Relaxed structures from a DFT study of atomic Si adsorbed on Si-terminated Mo3Si(110) precovered with 5.9 O per nm²

They can include metastable forms and reference structures, such as a clean host or a free molecule. Learned potentials proposed many of the starting structures, and made any amorphous part.

A slab (Mo48O8Si25), relaxed in rev-vdW-DF2 with the first 32 atoms held:
81
Lattice="11.9807 0 0 -3.9936 11.2955 0 0 0 22.5" pbc="T T F"
Si 5.99 0 6
Si 9.984 1.412 6
Si 1.997 2.824 6
Si 5.99 4.236 6
Si -1.997 5.648 6
Si 1.997 7.06 6
Si 5.99 8.472 6
Si -1.997 9.884 6
Mo 0.499 0.706 6.865
Mo 3.494 0.706 6.865
Mo -0.499 3.53 6.865
Mo 8.486 3.53 6.865
Mo 4.493 6.354 6.865
Mo 7.488 6.354 6.865
Mo 0.499 9.178 6.865
Mo 3.494 9.178 6.865
Mo 7.987 0.706 7.729
Mo 5.99 2.118 7.729
Mo 3.994 3.53 7.729
Mo 1.997 4.942 7.729
Mo 0 6.354 7.729
Mo -1.997 7.766 7.729
Mo 7.987 9.178 7.729
Mo 5.99 10.589 7.729
Mo 1.498 2.118 8.594
Mo 10.483 2.118 8.594
Mo 6.489 4.942 8.594
Mo 9.485 4.942 8.594
Mo 2.496 7.766 8.594
Mo 5.491 7.766 8.594
Mo -1.498 10.589 8.594
Mo 1.498 10.589 8.594
Si 7.967 2.821 9.429
Si 3.997 9.875 9.426
Si 0.01 0.02 9.471
Si 3.997 1.403 9.47
Si 0.011 4.239 9.462
Si 4.016 5.633 9.454
Si 7.969 7.051 9.461
Si -0.017 8.468 9.458
Mo 6.555 0.749 10.298
Mo 9.46 0.655 10.273
Mo 2.561 3.572 10.343
Mo 1.493 6.289 10.341
Mo -1.431 6.39 10.324
Mo 6.52 9.245 10.334
Mo 5.453 3.454 10.395
Mo -2.541 9.111 10.354
Mo 9.894 3.516 11.127
Mo 3.948 7.797 11.114
Mo 1.946 9.185 11.088
Mo 1.967 0.77 11.187
Mo -0.054 2.207 11.17
Mo 7.925 4.949 11.154
Mo 5.927 6.405 11.198
Mo -0.03 10.602 11.178
Mo 7.524 2.142 12.088
Mo 8.461 7.723 12.124
Mo 4.439 10.575 12.083
Mo 7.467 10.752 12.091
Mo 0.435 4.944 12.167
Mo 3.451 5.042 12.164
Mo -0.49 7.677 12.213
Mo 4.605 2.077 12.261
Si 9.892 1.387 12.704
Si 2.084 2.738 12.731
Si 9.828 5.567 12.692
Si 6.051 8.596 12.744
Si 2.014 11.24 12.681
Si 6.163 4.307 12.794
Si 1.956 7.211 12.848
Si -1.874 9.9 12.756
O 0.567 3.107 13.248
O 5.194 5.55 13.267
O -2.84 11.154 13.255
O 6.159 2.874 13.63
O 3.399 3.267 13.588
O 2.009 5.674 13.559
O -0.793 5.978 13.591
O -2.016 8.465 13.587
Si 3.522 8.814 13.6

A slab (Mo48O8Si25), relaxed in rev-vdW-DF2 with the first 32 atoms held:
81
Lattice="11.9807 0 0 -3.9936 11.2955 0 0 0 22.5" pbc="T T F"
Si 5.99 0 6
Si 9.984 1.412 6
Si 1.997 2.824 6
Si 5.99 4.236 6
Si -1.997 5.648 6
Si 1.997 7.06 6
Si 5.99 8.472 6
Si -1.997 9.884 6
Mo 0.499 0.706 6.865
Mo 3.494 0.706 6.865
Mo -0.499 3.53 6.865
Mo 8.486 3.53 6.865
Mo 4.493 6.354 6.865
Mo 7.488 6.354 6.865
Mo 0.499 9.178 6.865
Mo 3.494 9.178 6.865
Mo 7.987 0.706 7.729
Mo 5.99 2.118 7.729
Mo 3.994 3.53 7.729
Mo 1.997 4.942 7.729
Mo 0 6.354 7.729
Mo -1.997 7.766 7.729
Mo 7.987 9.178 7.729
Mo 5.99 10.589 7.729
Mo 1.498 2.118 8.594
Mo 10.483 2.118 8.594
Mo 6.489 4.942 8.594
Mo 9.485 4.942 8.594
Mo 2.496 7.766 8.594
Mo 5.491 7.766 8.594
Mo -1.498 10.589 8.594
Mo 1.498 10.589 8.594
Si 11.963 0 9.444
Si 4.002 1.403 9.431
Si 0.014 4.245 9.447
Si 3.983 5.645 9.441
Si 8.007 2.841 9.47
Si 7.99 7.051 9.482
Si 0.02 8.45 9.458
Si 3.975 9.875 9.486
Mo 9.442 0.626 10.317
Mo 6.533 0.769 10.34
Mo 5.496 3.474 10.276
Mo 2.574 3.573 10.298
Mo -2.516 9.106 10.341
Mo 6.55 9.229 10.314
Mo 1.471 6.291 10.385
Mo -1.441 6.391 10.355
Mo 1.915 0.722 11.078
Mo -0.021 2.17 11.141
Mo 5.903 6.339 11.138
Mo -0.097 10.612 11.107
Mo 9.967 3.584 11.173
Mo 7.92 4.985 11.216
Mo 3.934 7.799 11.173
Mo 1.912 9.247 11.22
Mo 4.391 2.119 12.067
Mo 7.512 2.18 12.131
Mo 3.531 4.959 12.098
Mo 0.6 4.909 12.229
Mo 8.397 7.776 12.16
Mo -0.562 7.858 12.167
Mo 4.448 10.613 12.193
Mo 7.48 10.585 12.197
Si 5.861 0.101 12.72
Si 9.978 1.538 12.673
Si 1.991 2.779 12.688
Si 5.895 4.165 12.715
Si 5.823 8.449 12.687
Si 10.033 5.499 12.767
Si 2.163 7.132 12.794
Si -2.077 10.048 12.85
O 8.538 5.969 13.266
O 1.185 8.36 13.28
O -2.005 8.507 13.547
O 10.045 0.107 13.56
Si 3.392 0.423 13.609
O 7.277 0.466 13.572
O 2.158 5.695 13.621
O -0.619 6.068 13.577
O 7.189 8.86 13.577

A slab (Mo48O8Si25), relaxed in rev-vdW-DF2 with the first 32 atoms held:
81
Lattice="11.9807 0 0 -3.9936 11.2955 0 0 0 22.5" pbc="T T F"
Si 5.99 0 6
Si 9.984 1.412 6
Si 1.997 2.824 6
Si 5.99 4.236 6
Si -1.997 5.648 6
Si 1.997 7.06 6
Si 5.99 8.472 6
Si -1.997 9.884 6
Mo 0.499 0.706 6.865
Mo 3.494 0.706 6.865
Mo -0.499 3.53 6.865
Mo 8.486 3.53 6.865
Mo 4.493 6.354 6.865
Mo 7.488 6.354 6.865
Mo 0.499 9.178 6.865
Mo 3.494 9.178 6.865
Mo 7.987 0.706 7.729
Mo 5.99 2.118 7.729
Mo 3.994 3.53 7.729
Mo 1.997 4.942 7.729
Mo 0 6.354 7.729
Mo -1.997 7.766 7.729
Mo 7.987 9.178 7.729
Mo 5.99 10.589 7.729
Mo 1.498 2.118 8.594
Mo 10.483 2.118 8.594
Mo 6.489 4.942 8.594
Mo 9.485 4.942 8.594
Mo 2.496 7.766 8.594
Mo 5.491 7.766 8.594
Mo -1.498 10.589 8.594
Mo 1.498 10.589 8.594
Si 4.003 1.413 9.426
Si 8.006 2.829 9.449
Si 3.979 5.633 9.441
Si 7.998 7.075 9.438
Si 3.979 9.872 9.45
Si -0.009 4.239 9.471
Si 0.02 8.484 9.484
Si 7.989 11.281 9.464
Mo 6.544 0.761 10.293
Mo 5.473 3.45 10.305
Mo -1.436 6.412 10.3
Mo -2.526 9.112 10.337
Mo 6.54 9.204 10.301
Mo 9.452 0.626 10.371
Mo 2.555 3.576 10.366
Mo 1.469 6.275 10.376
Mo 1.951 0.788 11.146
Mo -0.086 2.144 11.099
Mo 7.969 5.035 11.114
Mo 5.929 6.339 11.117
Mo 9.933 3.604 11.204
Mo 3.927 7.768 11.155
Mo 1.933 9.247 11.211
Mo -0.02 10.697 11.161
Mo 4.432 2.12 12.11
Mo 7.461 2.262 12.091
Mo 4.439 10.533 12.107
Mo 0.492 4.93 12.217
Mo 3.586 4.917 12.177
Mo 8.467 7.767 12.204
Mo -0.543 7.865 12.162
Mo 7.451 10.495 12.253
Si 6.025 0.174 12.716
Si 6.037 4.279 12.685
Si 9.899 5.707 12.71
Si 5.841 8.371 12.668
Si -1.998 10.039 12.711
Si 10.156 1.422 12.838
Si 1.845 2.844 12.832
Si 2.157 7.097 12.768
O 9.149 2.676 13.238
O 1.208 8.353 13.255
O 3.346 3.185 13.549
O -0.669 6.096 13.55
Si 0.624 1.045 13.624
O 2.1 5.665 13.601
O -1.975 8.603 13.591
O 7.19 8.784 13.594
O 5.797 11.251 13.57

A slab (Mo48O8Si25), relaxed in rev-vdW-DF2 with the first 32 atoms held:
81
Lattice="11.9807 0 0 -3.9936 11.2955 0 0 0 22.5" pbc="T T F"
Si 5.99 0 6
Si 9.984 1.412 6
Si 1.997 2.824 6
Si 5.99 4.236 6
Si -1.997 5.648 6
Si 1.997 7.06 6
Si 5.99 8.472 6
Si -1.997 9.884 6
Mo 0.499 0.706 6.865
Mo 3.494 0.706 6.865
Mo -0.499 3.53 6.865
Mo 8.486 3.53 6.865
Mo 4.493 6.354 6.865
Mo 7.488 6.354 6.865
Mo 0.499 9.178 6.865
Mo 3.494 9.178 6.865
Mo 7.987 0.706 7.729
Mo 5.99 2.118 7.729
Mo 3.994 3.53 7.729
Mo 1.997 4.942 7.729
Mo 0 6.354 7.729
Mo -1.997 7.766 7.729
Mo 7.987 9.178 7.729
Mo 5.99 10.589 7.729
Mo 1.498 2.118 8.594
Mo 10.483 2.118 8.594
Mo 6.489 4.942 8.594
Mo 9.485 4.942 8.594
Mo 2.496 7.766 8.594
Mo 5.491 7.766 8.594
Mo -1.498 10.589 8.594
Mo 1.498 10.589 8.594
Si 7.979 2.816 9.429
Si 0.006 4.235 9.448
Si 4.005 9.874 9.433
Si 0.007 0.018 9.454
Si 3.997 1.397 9.483
Si 4.011 5.638 9.461
Si 7.97 7.052 9.455
Si -0.032 8.493 9.464
Mo 9.468 0.638 10.277
Mo 6.561 0.756 10.318
Mo 5.462 3.471 10.346
Mo -1.44 6.393 10.309
Mo 6.539 9.23 10.331
Mo 2.558 3.571 10.354
Mo 1.486 6.285 10.351
Mo -2.549 9.123 10.364
Mo 9.893 3.518 11.125
Mo 7.955 4.969 11.139
Mo 3.952 7.791 11.133
Mo 1.954 9.181 11.055
Mo 1.94 0.771 11.162
Mo -0.077 2.192 11.151
Mo 5.93 6.385 11.226
Mo -0.01 10.642 11.273
Mo 7.542 2.149 12.093
Mo 0.404 4.923 12.135
Mo -0.502 7.741 12.133
Mo 4.53 10.529 12.109
Mo 7.484 10.75 12.087
Mo 4.512 2.106 12.195
Mo 3.446 4.989 12.194
Mo 8.506 7.682 12.159
Si 9.895 1.384 12.7
Si 2.036 2.715 12.737
Si 9.962 5.573 12.694
Si 6.106 8.56 12.734
Si -1.948 9.872 12.746
Si 2.212 11.163 12.695
Si 6.168 4.257 12.769
Si 1.853 7.188 12.863
O 0.522 3.118 13.232
O 4.684 0.242 13.262
O 5.221 5.503 13.276
O -2.823 11.178 13.262
O 6.113 2.807 13.585
O 3.337 3.253 13.607
O 2.003 5.66 13.565
O -2.001 8.466 13.625
Si 3.382 8.832 13.568

A slab (Mo48O8Si25), relaxed in rev-vdW-DF2 with the first 32 atoms held:
81
Lattice="11.9807 0 0 -3.9936 11.2955 0 0 0 22.5" pbc="T T F"
Si 5.99 0 6
Si 9.984 1.412 6
Si 1.997 2.824 6
Si 5.99 4.236 6
Si -1.997 5.648 6
Si 1.997 7.06 6
Si 5.99 8.472 6
Si -1.997 9.884 6
Mo 0.499 0.706 6.865
Mo 3.494 0.706 6.865
Mo -0.499 3.53 6.865
Mo 8.486 3.53 6.865
Mo 4.493 6.354 6.865
Mo 7.488 6.354 6.865
Mo 0.499 9.178 6.865
Mo 3.494 9.178 6.865
Mo 7.987 0.706 7.729
Mo 5.99 2.118 7.729
Mo 3.994 3.53 7.729
Mo 1.997 4.942 7.729
Mo 0 6.354 7.729
Mo -1.997 7.766 7.729
Mo 7.987 9.178 7.729
Mo 5.99 10.589 7.729
Mo 1.498 2.118 8.594
Mo 10.483 2.118 8.594
Mo 6.489 4.942 8.594
Mo 9.485 4.942 8.594
Mo 2.496 7.766 8.594
Mo 5.491 7.766 8.594
Mo -1.498 10.589 8.594
Mo 1.498 10.589 8.594
Si 8.007 7.046 9.436
Si -0.002 8.472 9.432
Si -3.985 11.277 9.431
Si 3.991 1.424 9.456
Si 7.99 2.825 9.486
Si -0.027 4.226 9.459
Si 3.973 5.668 9.462
Si 4.009 9.874 9.464
Mo 9.485 0.628 10.336
Mo 6.551 0.739 10.348
Mo 2.54 3.595 10.315
Mo 1.449 6.282 10.323
Mo -1.452 6.409 10.319
Mo -2.517 9.091 10.3
Mo 5.456 3.498 10.361
Mo 6.56 9.229 10.369
Mo 1.908 0.687 11.143
Mo -0.037 2.104 11.148
Mo 5.974 6.428 11.069
Mo 1.931 9.181 11.117
Mo -0.051 10.637 11.145
Mo 9.913 3.549 11.217
Mo 7.936 4.98 11.194
Mo 3.954 7.815 11.184
Mo 4.416 2.086 12.119
Mo 0.422 4.83 12.118
Mo 8.471 7.704 12.089
Mo -0.44 7.903 12.118
Mo 7.458 2.099 12.186
Mo 3.482 5.044 12.18
Mo 7.556 10.5 12.23
Mo 4.492 10.58 12.164
Si 1.991 2.866 12.701
Si -1.966 5.75 12.727
Si 1.903 7.014 12.724
Si -1.975 9.845 12.697
Si 10.194 1.418 12.777
Si 6.016 4.333 12.841
Si 6.021 8.261 12.787
Si 1.998 11.046 12.777
O 4.5 0.3 13.215
O 4.522 8.742 13.25
O 9.217 2.65 13.263
O 5.965 2.814 13.538
O 7.289 0.389 13.588
O 4.876 5.261 13.601
O 7.34 8.783 13.64
O 6.065 11.265 13.581
Si -0.039 6.368 14.175

A slab (Mo48O8Si24), relaxed in rev-vdW-DF2 with the first 32 atoms held:
80
Lattice="11.9807 0 0 -3.9936 11.2955 0 0 0 22.5" pbc="T T F"
Si 5.99 0 6
Si 9.984 1.412 6
Si 1.997 2.824 6
Si 5.99 4.236 6
Si -1.997 5.648 6
Si 1.997 7.06 6
Si 5.99 8.472 6
Si -1.997 9.884 6
Mo 0.499 0.706 6.865
Mo 3.494 0.706 6.865
Mo -0.499 3.53 6.865
Mo 8.486 3.53 6.865
Mo 4.493 6.354 6.865
Mo 7.488 6.354 6.865
Mo 0.499 9.178 6.865
Mo 3.494 9.178 6.865
Mo 7.987 0.706 7.729
Mo 5.99 2.118 7.729
Mo 3.994 3.53 7.729
Mo 1.997 4.942 7.729
Mo 0 6.354 7.729
Mo -1.997 7.766 7.729
Mo 7.987 9.178 7.729
Mo 5.99 10.589 7.729
Mo 1.498 2.118 8.594
Mo 10.483 2.118 8.594
Mo 6.489 4.942 8.594
Mo 9.485 4.942 8.594
Mo 2.496 7.766 8.594
Mo 5.491 7.766 8.594
Mo -1.498 10.589 8.594
Mo 1.498 10.589 8.594
Si 7.971 2.816 9.43
Si 3.996 9.879 9.418
Si 0.012 0.03 9.463
Si 3.999 1.406 9.469
Si 0.003 4.233 9.461
Si 4.015 5.648 9.472
Si 7.973 7.051 9.46
Si -0.006 8.469 9.465
Mo 9.45 0.628 10.306
Mo 6.551 0.748 10.304
Mo 2.558 3.581 10.338
Mo 1.485 6.282 10.305
Mo -1.428 6.394 10.325
Mo 6.544 9.244 10.309
Mo 5.455 3.455 10.394
Mo -2.538 9.114 10.353
Mo 9.891 3.512 11.135
Mo 3.972 7.839 11.14
Mo 1.957 9.191 11.139
Mo 1.969 0.772 11.185
Mo -0.058 2.206 11.175
Mo 7.92 4.952 11.154
Mo 5.941 6.434 11.208
Mo -0.017 10.616 11.181
Mo 7.521 2.137 12.107
Mo 8.458 7.727 12.123
Mo 4.434 10.561 12.096
Mo 7.468 10.743 12.104
Mo 0.452 4.973 12.19
Mo 3.452 5.063 12.168
Mo -0.502 7.689 12.215
Mo 4.587 2.074 12.259
Si 9.887 1.38 12.712
Si 2.079 2.761 12.721
Si 9.831 5.566 12.689
Si 1.978 7.191 12.711
Si 6.045 8.63 12.711
Si 2.016 11.262 12.694
Si 6.147 4.307 12.786
Si -1.876 9.908 12.751
O 0.564 3.119 13.25
O 5.199 5.561 13.269
O -2.837 11.163 13.257
O 6.147 2.878 13.629
O 3.395 3.277 13.585
O 2.015 5.742 13.583
O -0.796 5.996 13.593
O -2.031 8.474 13.585
